Calculated properties

SCAN run on Hg3SnTe3S (space group Cm, no. 8) finished: density of states within about 0.4 eV of the Fermi level = 0.296 states/eV per atom
HSE06@PBE run on Cs3AgGe4 (space group Pmmn) finished: theoretical smallest direct gap = 1.751 eV
DFT (PBEsol) run on Mn6Co7 (space group R-3m), at 4 GPa (remark: doubtful: the cells may be in different spin or electronic states, so their differences needn't come from the stated change) finished: lattice constant a = 4.495 Å, lattice constant c = 23.67 Å, density = 8.925 g/cm³, mean distance to the nearest neighbour = 2.277 Å, shortest distance from Co to its first shell of neighbours = 2.230 Å, longest distance from Co to its first shell of neighbours = 2.696 Å
DFT (PBEsol) run on ZnAu2Ga (space group P63/mmc) finished: volume = 17.0 Å³/atom
DFT (PBEsol) run on In2Ga3As4Sb (space group R3m, no. 160) finished: formation energy = -0.20 eV/atom
DFT-LDA run on TiNb2CrN4 (space group R3m) (remark: doubtful: it includes the strain energy of another functional's geometry) finished: formation energy = -1.67 eV/atom
rSCAN run on LaAlF6 (space group Fm-3m) finished: volume = 17.6 Å³/atom
r2SCAN+SOC run on Ru6PtNi2 (space group P-3m1), at 3 GPa finished: density of states within about 0.2 eV of the Fermi level = 1.220 states/eV per atom